Computed values

Calculations on F solute atom in the Σ9 (221)/[1-10] symmetric tilt GB of face-centred cubic Cu (one solute atom per 0.77 nm²) with RPBE (remark: only its sign in r2SCAN was checked against measurements) yield a change in ideal work of separation per segregant atom, Rice-Wang thermodynamic model, segregant remaining at its as-fractured site (negative if embrittling) of -1.52 eV.

With HSE06 on r2SCAN geometries, we obtain for a Ga atom (bonded to 6 O at 1.97 to 2.04 Å) in amorphous In-Ga-Zn-O (In:Ga:Zn = 3:1:2) (defect-free, quenched sample 3) (remark: such values missed their lab check; a learned potential made the glass) a quadrupole interaction constant C_Q of the ⁷¹Ga nucleus of -6.8 MHz.

With BEEF-vdW on rev-vdW-DF2 geometries, we obtain for an ordered monolayer of the thiol C8H18S (R-SH → RS* + ½ H2, R = octyl) on bare (100)-oriented TiN surface (3.74 molecules per nm², 1 per cell) (remark: not checked against measurements) a monolayer formation energy per molecule from the uncoated substrate and the vapor (negative values favorable) of -1.41 eV and a work function of the unfunctionalized surface of 3.15 eV.

With RPBE//r2SCAN+rVV10, we obtain for the reaction GaCl3(g) → GaCl2* + Cl* (dissociative adsorption) at the two atoms of one dimer (bare Ge and bare Ge) on otherwise H-saturated Si(001)(2×1) (2.36 nm² cell) (remark: not checked against measurements) a reaction energy ΔE, separated reactants → product, at the most favorable site found of -1.29 eV.

Calculations on gaseous NbO(OMe)3 (name: trimethoxooxoniobium) with ωB97X-D3(BJ) yield an E<sub>ZPE</sub> of 3.513 eV.

Calculations on atomic C adsorbed on Al/Ni-terminated NiAl(110) precovered with 8.5 CO per nm² (0.94 nm² cell) with rev-vdW-DF2 (remark: this method missed its lab check on clean surfaces; the surface itself rearranges) yield an E<sub>form</sub> using CH<sub>4</sub> gas and H<sub>2</sub> gas as references of 3.24 eV and an E<sub>ads</sub> − E<sub>ads</sub>(clean surface), positive if weaker of 1.23 eV.

Calculations on layered hexagonal (held flat) GaN with Si on 12.5% of the cation sites and compensating vacancies on 4.17% of the cation sites (stress-free, one quasi-random Ga40Si6N48 cell) with r2SCAN+rVV10 (remark: the same calculation in HSE06 missed its lab check) yield a calculated band gap E<sub>g</sub> (counting any defect levels) of 2.0 eV.

Calculations on the gas-phase dissociative ionization e⁻ + Si(NMe2)2(OH) → Si(NMe2)(OH)⁺ + NMe2 + 2 e⁻ with ωB97M-V//ωB97X-D3(BJ) (remark: not checked against measurements) yield a thermochemical threshold E<sub>th</sub>(0 K) of 10.02 eV.

Calculations on a Hf atom (in C4H12HfO4; bonded to 4 O, and to 2 Cl of the surface) of reacted Hf(OMe)4 (turned into C4H12Cl2HfO4 (with Cl2 from the slab, on Si)) on Cl-covered Si(100)-p(2×1) with all dimers doubly occupied (one Cl per dimer Si) (coverage 0.85 per nm²) with HSE06 ΔSCF on r2SCAN+rVV10 geometries (remark: not checked against measurements; other products may be lower; less sure for a transition metal in a compound) yield a core-level Hf 4f7/2 binding-energy shift (relative to Hf bonded to 4 O in gaseous Hf(OMe)4) of 0.33 eV.

With CCSD(T)//ωB97X-D3(BJ), we obtain for gaseous TeMe(SMe) (name: (methanethiolato)(methyl)tellurium) (remark: not checked against measurements) an ionisation energy (vertical) of 8.15 eV, an adiabatic ionisation energy of 7.70 eV, an adiabatic electron affinity (EA_a) of 0.59 eV and an E(neutral) − E(anion) at the anion's equilibrium geometry of 1.40 eV.

With ωB97X-D3(BJ), we obtain for the product adduct in the gas-phase ligand-exchange reaction of IrF<sub>6</sub> with BCl<sub>3</sub> to give IrClF<sub>5</sub> and BCl<sub>2</sub>F (quartet) a S − S(separated reactants) at 298 K and 1 bar of -137.0 J/(mol K), a r(F–B) for the extra bond linking the two reactants of 1.50 Å, a Mayer bond order of the extra fluorine–boron bond connecting the two reactant fragments of 0.71, a q<sub>Hirshfeld</sub> (first reactant fragment) of -0.20 e and a fragment spin population of reactant 1 of 1.98.

Calculations on a Si-on-Hf antisite defect (Si<sub>Hf</sub>) in HfSi in Pnma (lowest such form found) with r2SCAN yield a point-defect relaxation volume from a 96-site supercell calculation of 1.2 Å3 and a Q<sub>Bader</sub>(Si), antisite of -0.16 e.

With r2SCAN-D4//ωB97X-D3(BJ), we obtain for the gas-phase dissociative ionization e⁻ + GeH2(OMe) → GeH(OMe) + H⁺ + 2 e⁻ (remark: not checked against measurements) a thermochemical threshold E<sub>th</sub>(0 K) of 15.50 eV.

Calculations on wurtzite GaN with Ca on 16.7% of the cation sites and Hf on 16.7% of the cation sites ((0001) film at 0% biaxial strain, one quasi-random Ga32Ca8Hf8N48 cell, single domain) with r2SCAN (remark: not checked against measurements) yield a C11 of 246 GPa, a C12 of 121 GPa, a C13 of 108 GPa, a C33 of 221 GPa and a C44 of 67 GPa.

Calculations on the gas-phase dissociative electron attachment e⁻ + C6H6 → Ph + H⁻ (parent molecule: benzene) with ωB97M-V//ωB97X-D3(BJ) (remark: not checked against measurements) yield a thermochemical threshold E<sub>th</sub>(0 K) of 4.07 eV.

Calculations on an In atom (bonded to 6 O at 2.10 to 2.52 Å) in amorphous In-Ga-Zn-O (In:Ga:Zn = 10:1:1) (defect-free, quenched sample 4) with r2SCAN with semicore states (remark: such values missed their lab check, which had only other elements; a learned potential made the glass) yield a C_Q(¹¹⁵In) of 246 MHz.

Calculations on the gas-phase dissociation AlCl(OiPr) → AlCl + OiPr with CCSD(T)//ωB97X-D3(BJ) (remark: not checked against measurements) yield an energy required to break the bond at T = 0 K of 2.92 eV.

Calculations on Ti6 cluster adsorbed on monolayer WS<sub>2</sub> (unreacted with the surface) with rev-vdW-DF2 (remark: the same calculation in r2SCAN+rVV10 missed its lab check; rests on an intact structure that is metastable against reacting with the surface) yield an energy of the heaped or upright form less the flat-lying form of 0.01 eV.

With r2SCAN+rVV10, we obtain for polar orthorhombic (Pca21) Hf<sub>0.5</sub>Zr<sub>0.5</sub>O<sub>2</sub> with Ti on 6.25% of the cation sites ((111) film at +3% biaxial strain, one quasi-random Hf15Zr15Ti2O64 cell, uniform polarization reversal through the tetragonal structure) (remark: not checked against measurements) a polarization reversal barrier of 29.4 meV per formula unit, an energy difference between the reversed and initial states at fixed dopant positions of 7.4 meV per formula unit, a spontaneous polarization P<sub>s</sub> (half the switched charge along c) of 39.7 μC/cm² and an out-of-plane P<sub>s</sub> of 22.5 μC/cm².

With HSE06-D3(BJ) on r2SCAN+rVV10 geometries, we obtain for one Ar atom on free-standing monolayer h-BN with a six-atom hole (one ring) whose 6 rim atoms each carry one H (at the transition state for passing through) a calculated E<sub>LUMO</sub> − E<sub>HOMO</sub> at Γ (72 sheet atoms per periodic cell) of 5.64 eV.

Calculations on the reaction 6 Al(CH3CH(CH2)CH3)3(g) + Ru(dmbd)(CO)3(g) → RuAl6(s) + dmbd(g) + 9 CH3CH(CH3)CH3(g) + 9 CH3C(CH2)CH3(g) + 3 CO(g) (dmbd: 2,3-dimethylbutadiene) with ωB97M-V with measured sublimation enthalpies and rev-vdW-DF2's formation energy of the solid (remark: this method missed its lab check) yield a ΔH<sub>rxn</sub>(298 K) of 0.27 eV.

Calculations on gaseous GaCl(OSiH3) (name: chloro(siloxo)gallium) with ωB97M-V//ωB97X-D3(BJ) (remark: not checked against measurements) yield an adiabatic ionisation energy of 7.83 eV.

Calculations on the cleavage of the Y–O bond by HF in water for the YCl<sub>2</sub>(H<sub>2</sub>O)-OY(OH)<sub>2</sub>(H<sub>2</sub>O) cluster model of Y<sub>2</sub>O<sub>3</sub> (3 further explicit waters, etchant at 1 mol/L, an alternative to the lowest path found, a path on which the metal first binds the new group) with LC-ωPBE-D3(BJ)/SMD//B3LYP-D4 (remark: this method missed its lab check; the metal has fewer neighbors than in many solids, so may react far more easily than its film; the metal may hold too few waters; ωB97M-V's barriers on metals are below measured ones; forms with a further bridge, which can be much lower, were left out) yield an activation free energy at 25 °C (largest rise from the reactants or any earlier minimum) of 46.2 kJ/mol.

With r2SCAN+rVV10, we obtain for a free-standing (100) slab of tetragonal (P42/nmc) ZrO<sub>2</sub> with 8 cation layers (indexed on a 3.6 × 3.6 × 5.2 Å cell, with 2 × (O replaced by 2 F) on each face per 37 Å² cell) (remark: not checked against measurements) a surface energy γ (mean of both faces, relative to the crystal and free HF and H2O at 0 K) of -0.3 J/m^2, an energy with respect to the bulk monoclinic (P21/c) phase and isolated HF and H<sub>2</sub>O molecules at 0 K of -30.0 meV per cation, a relative energy of the parent bulk polymorph, referenced to bulk monoclinic P21/c of 60.9 meV per cation and a magnitude of the vacuum-level step across the film of 0.00 eV.

With HISS, we obtain for a Pd-for-Ga substitution (Pd<sub>Ga</sub>) in wurtzite GaN in P6<sub>3</sub>mc (net spin 2 μB at charge +1 and 3 μB at charge 0) (remark: such barriers missed their lab check, and real ones can be far lower) an E<sub>b</sub>,p (classical, CC diagram, q = 0 before capture) of 0.01 eV and a Marcus hole-capture barrier, q = 0 of 0.01 eV.

With PBE0-D3(BJ), we obtain for gaseous SiF3(OSiMe3) a central-atom-to-ligand Si-F distance of 1.574 Å, a central-atom-to-ligand Si-O distance of 1.580 Å, a central Si atomic charge from intrinsic atomic orbitals of 2.07 e and a QTAIM charge on the central Si of 3.33 e.

Calculations on H in an interstitial position (H<sub>i</sub>) in 3C-SiC (3C polytype, charge 0, spin 1/2, about Cs symmetry, nucleus: Si with 1 H at 1.66 Å and 3 C at 1.82 Å, with the most spin) with HSE06 (remark: this charge is never the stable one; the cell is far too small for this state; the isotropic part lacks core polarization) yield a smallest-magnitude principal value of the ²⁹Si hyperfine tensor of -24.4 MHz, a ²⁹Si hyperfine parameter A<sub>2</sub> (principal values ordered by magnitude) of -24.4 MHz and a largest-magnitude principal component of A(²⁹Si) of -82.4 MHz.

With r2SCAN+rVV10, we obtain for one Sc atom on free-standing monolayer 1T-PtSe2 with one Se vacancy in the upper face (remark: not checked against measurements; from below, a trap on the path costs more to leave; leaving the opening costs more) a top-to-bottom penetration barrier (E<sub>b</sub>) from the as-landed adsorbed state of 1.22 eV and a through-sheet diffusion barrier from below, starting at the landing site of 0.06 eV.

With optB88-vdW//rev-vdW-DF2, we obtain for the decomposition of CH<sub>3</sub>CHNCH<sub>3</sub>* to CH<sub>3</sub>CNCH<sub>3</sub>* and H* on the Sc/Si-terminated (010) surface of ScSi indexed with c < a < b (remark: not checked against measurements; the program warned about an electronic state) a ΔE of reaction with adsorbates at infinite separation of -0.03 eV.

With RPBE on r2SCAN+rVV10 geometries, we obtain for a single Pd atom adsorbed on unsupported monolayer h-BN with an O-substituted B vacancy (3 rim sites occupied by O) (remark: the same calculation in r2SCAN+rVV10 missed its lab check) an E<sub>sheet</sub> + E<sub>free</sub> atom − E<sub>sheet</sub>+atom at the most stable site of 0.51 eV, an E<sub>TS</sub> − E<sub>free</sub> atom for penetration through the sheet of 1.51 eV, an energy relative to an adatom on the pristine sheet at its deepest site of -0.03 eV and a transition-state energy for passing through the sheet, relative to an adatom on the pristine sheet of 1.99 eV.

With B2GP-PLYP-D3(BJ)//ωB97X-D3(BJ), we obtain for dissociative electron attachment to gas-phase SiHCl<sub>2</sub>Br yielding Br⁻ and SiHCl<sub>2</sub> (remark: not checked against measurements) a thermochemical threshold E<sub>th</sub>(0 K) of 0.69 eV.

With CCSD(T)//PBE0-D3(BJ), we obtain for the gas-phase reaction B(NHtBu)3 → B(NHtBu)2 + NHtBu (remark: not checked against measurements) a bond dissociation enthalpy at 298 K of 473.0 kJ/mol.